First-principles data

[HSE06 on r²SCAN geometries] Ga-Zn-O in the amorphous phase (Ga:Zn at. ratio 1:2), Zn atom (bonded to 4 O; 2.26 Å from the defect) at an O vacancy (charge +2; the missing O was bonded to 1 Ga and 3 Zn; nearest metals Ga at 1.8 Å, Zn at 2.2 Å, Zn at 2.3 Å, Zn at 2.3 Å and Zn at 3.1 Å) (remark: such values missed their lab check; a learned potential made the glass): C_Q (e²qQ/h) of ⁶⁷Zn = 45.3 MHz
[r²SCAN] In-Zn-O in the amorphous phase (In:Zn at. ratio 1:5), Zn atom (bonded to 5 O; 3.39 Å from the defect) at interstitial H (charge -1; as H on metal; nearest metals Zn at 1.7 Å, Zn at 1.7 Å, Zn at 2.9 Å, Zn at 3.1 Å and Zn at 3.2 Å) (remark: such values missed their lab check; a learned potential made the glass; usually not the lowest form at this charge): C_Q (e²qQ/h) of ⁶⁷Zn = 24.6 MHz, electric field gradient asymmetry parameter = 0.36
[HSE06 on r²SCAN geometries] amorphous In-Zn oxide (In:Zn = 1:2), Zn atom (bonded to 4 O and 1 H; to 5 O without the defect; 1.94 Å from the defect) at an O vacancy holding one H (charge -1; as H on metal; the missing O was bonded to 2 In and 2 Zn; nearest metals In at 1.9 Å, Zn at 2.1 Å, Zn at 2.1 Å, In at 2.2 Å and Zn at 3.5 Å) (remark: such values missed their lab check; a learned potential made the glass; it may ionize in a larger cell; metals trap two of the electrons, and in HSE06 such forms are almost never as stable as charge +1): C_Q (e²qQ/h) of ⁶⁷Zn = 21.5 MHz
[r²SCAN] a-InGaZnO (In:Ga:Zn = 3:2:1), Zn atom (neighbours O at 1.94, 2.00 and 2.09 Å; H at 1.53 Å; nearest metal Ga at 3.02 Å; 1.53 Å from the defect) at an O vacancy holding two H (charge 0; as two H on metals; the missing O was bonded to 1 In, 1 Ga and 1 Zn; nearest metals Ga at 1.8 Å, Zn at 1.9 Å, In at 2.2 Å, Ga at 3.2 Å and Ga at 3.5 Å) (remark: such values missed their lab check; a learned potential made the glass): C_Q (e²qQ/h) of ⁶⁷Zn = -31.5 MHz, electric field gradient asymmetry parameter = 0.79
[r²SCAN] low-density a-InGaZnO4 (ρ = 5.24 g/cm³), Zn atom (neighbours O at 1.94, 1.98 and 2.16 Å; H at 1.60 Å; nearest metal Zn at 2.86 Å; 1.6 Å from the defect) at an O vacancy with one H 2.8 Å away (charge -1; as H on metal; the missing O was bonded to 2 Ga and 2 Zn; the metals nearest to the vacant site are Ga at 1.5 Å, Ga at 1.6 Å, Zn at 2.5 Å, Zn at 2.8 Å and Ga at 3.6 Å) (remark: such values missed their lab check; a learned potential made the glass; metals trap two of the electrons, and in HSE06 such forms are almost never as stable as charge +1): C_Q (e²qQ/h) of ⁶⁷Zn = 27.0 MHz, electric field gradient asymmetry parameter = 0.73
[HSE06 on r²SCAN geometries] amorphous Ga-Zn oxide (Ga:Zn = 1:1), Zn atom (bonded to 4 O; 3.50 Å from the defect) at interstitial H (charge +1; as a hydroxyl; nearest metals Ga at 2.4 Å, Zn at 2.5 Å, Ga at 2.6 Å, Zn at 3.1 Å and Zn at 3.1 Å) (remark: such values missed their lab check; a learned potential made the glass; includes a lasting rearrangement of the glass; the sign means little, as η is near 1): C_Q (e²qQ/h) of ⁶⁷Zn = -19.6 MHz
[HSE06 on r²SCAN geometries] a-InGaZnO (In:Ga:Zn = 1:3:6), Zn atom (bonded to 3 O; to 4 O without the defect; 1.72 Å from the defect) at an O vacancy with one H 2.9 Å away (charge -1; as H on metal; the missing O was bonded to 1 Ga and 3 Zn; the metals nearest to the vacant site are Zn at 1.7 Å, Ga at 1.7 Å, Zn at 1.7 Å, Zn at 2.6 Å and Zn at 2.9 Å) (remark: such values missed their lab check; a learned potential made the glass; metals trap two of the electrons, and in HSE06 such forms are almost never as stable as charge +1): C_Q (e²qQ/h) of ⁶⁷Zn = 14.5 MHz
[r²SCAN] a-InGaZnO (In:Ga:Zn = 1:1:4), Zn atom (bonded to 4 O; 3.64 Å from the defect) at an O vacancy with one H 3.4 Å away (charge -1; as H on metal; the missing O was bonded to 1 Ga and 2 Zn; the metals nearest to the vacant site are Zn at 1.6 Å, Zn at 1.7 Å, Zn at 2.1 Å, Zn at 2.2 Å and Zn at 3.3 Å) (remark: such values missed their lab check; a learned potential made the glass; it may ionize in a larger cell; metals trap two of the electrons, and in HSE06 such forms are almost never as stable as charge +1; includes a lasting rearrangement of the glass): C_Q (e²qQ/h) of ⁶⁷Zn = 19.8 MHz, electric field gradient asymmetry parameter = 0.33
[HSE06 on r²SCAN geometries] In-Zn-O in the amorphous phase (In:Zn at. ratio 2:1), Zn atom (bonded to 5 O; 3.82 Å from the defect) at an O vacancy (charge 0; the missing O was bonded to 3 In and 1 Zn; nearest metals Zn at 1.8 Å, In at 1.8 Å, In at 2.5 Å, In at 2.7 Å and Zn at 3.8 Å) (remark: such values missed their lab check; a learned potential made the glass): C_Q (e²qQ/h) of ⁶⁷Zn = -19.4 MHz
[LAK on r²SCAN geometries] a-InGaZnO (In:Ga:Zn = 5:1:6), Zn atom (bonded to 4 O and 1 H; to 5 O without the defect; 1.68 Å from the defect) at an O vacancy with one H 2.5 Å away (charge -1; as H on metal; the missing O was bonded to 2 In and 2 Zn; the metals nearest to the vacant site are In at 1.6 Å, In at 1.9 Å, In at 2.5 Å, Zn at 2.5 Å and Zn at 2.8 Å) (remark: such values missed their lab check; a learned potential made the glass; it may ionize in a larger cell; metals trap two of the electrons, and in HSE06 such forms are almost never as stable as charge +1; includes a lasting rearrangement of the glass): C_Q (e²qQ/h) of ⁶⁷Zn = 12.5 MHz
[LAK on r²SCAN geometries] amorphous In-Ga-Zn oxide (In:Ga:Zn = 2:1:3), Zn atom (with a share of the trapped electrons; neighbours O at 1.92, 2.02 and 2.05 Å; nearest metal In at 2.55 Å; 6.4 Å from the defect) at an O vacancy holding one H (charge -1; as H on metal; the missing O was bonded to 3 In and 1 Zn; nearest metals In at 2.0 Å, Zn at 2.4 Å, In at 2.4 Å, In at 2.5 Å and Zn at 2.9 Å) (remark: such values missed their lab check; a learned potential made the glass; metals trap two of the electrons, and in HSE06 such forms are almost never as stable as charge +1; includes a lasting rearrangement of the glass; the sign means little, as η is near 1): C_Q (e²qQ/h) of ⁶⁷Zn = -20.6 MHz, electric field gradient asymmetry parameter = 0.98
[HSE06 on r²SCAN geometries] amorphous Ga-Zn oxide (Ga:Zn = 1:5), Zn atom (bonded to 4 O; 2.29 Å from the defect) at interstitial H (charge -1; as a hydroxyl; nearest metals Zn at 2.3 Å, Zn at 2.3 Å, Zn at 2.4 Å, Zn at 2.6 Å and Zn at 2.9 Å) (remark: such values missed their lab check; a learned potential made the glass; it may ionize in a larger cell; metals trap two of the electrons, and in HSE06 such forms are almost never as stable as charge +1; includes a lasting rearrangement of the glass): C_Q (e²qQ/h) of ⁶⁷Zn = -17.0 MHz